At the B3LYP-D4/C-PCM with no outer waters level, [NbO(OH)(H2O)4]²⁺ dissolved in water (distorted octahedral, S = 0) shows a Nb–O distance (terminal oxo) of 1.708 Å, a niobium–hydroxide bond length of 1.884 Å, a min. Nb–water bond length of 2.121 Å and a longest Nb–OH2 bond length of 2.314 Å.